| crystal | system | functional | remark | result |
|---|---|---|---|---|
| N at the bcc Mo Σ3(110) twist grain boundary | areal solute density 1/0.84 nm⁻² | DFT (PBEsol) | only its sign in r2SCAN was checked against measurements | Rice-Wang ΔW_sep per solute, most favorable free-surface site on either side of the fracture (< 0 embrittling) -0.98 eV |
| an antiparallel bilayer of HfSe2 in AbC AcB stacking | at -2% biaxial strain, sites lettered from the bottom, anions in capitals | r2SCAN+rVV10 | not checked against measurements | VBM at Γ relative to the vacuum level above -5.604 eV; proportion of the valence-band-edge state localised in layer 1 from the bottom 82 %; proportion of the valence-band-edge state localised in layer 2 from the bottom 18 %; CB edge position (M point) vs. top vacuum level -5.033 eV; contribution of layer 1 from the bottom to the conduction band minimum 0.00 %; contribution of layer 2 from the bottom to the conduction band minimum 100 % |
| Y2Si2O7 in the amorphous state | reaction Y-O + H2O → Y-OH + H-O of one molecule with one Y-O bond, at one representative 2.37 Å Y–O bond, attacked Y coordinated by 7 O, leaving O by 1 Si and 2 Y at 87° and 129° to that bond | rev-vdW-DF2 on r2SCAN+rVV10 geometries | barely checked against measurements; a learned potential made the glass; other bonds change too; probably about 0.2 eV too low, to judge by coupled cluster on molecules; the search is unsure in glasses with a metal; the attacked bond doesn't fully break | energy of the transition state with respect to the separated reactants (free molecule and glass) 1.03 eV |
| the reaction H2O* → OH* + H* on Si-terminated tetragonal MoSi2(112) precovered with 14.5 O per nm² | 1.24 nm² cell | harmonic transition-state theory on rev-vdW-DF2 | this method missed its lab check on clean surfaces' barriers; the surface itself rearranges; the layer has a lower arrangement that the search missed; the barrier may be too high, as the path starts above the reactants' lowest state; the layer rearranges into a higher form than its reference, and a lower one may exist; may include a further rebuilding of the surface | log10 k_f(200 °C) in s⁻¹ -1.7; log10 k_f(300 °C) in s⁻¹ 1.0; log10 k_f(400 °C) in s⁻¹ 2.8 |